Calculated properties

a single Cu adatom at an Sn-substituted A-type step of Cu(111), with every second edge atom replaced by Sn was studied in transition-state theory on r2SCAN+rVV10 (remark: this method missed its lab check on barriers; the adatom is metastable, as it's lower once it enters or rearranges the surface; the added element's arrangement is assumed; the prefactor is assumed, and may be tenfold off; only a scale, as the barrier is under 3 kT), where its frequency per pathway of exchange descent at the step edge at 400 °C equals 1.1e+11 s⁻¹.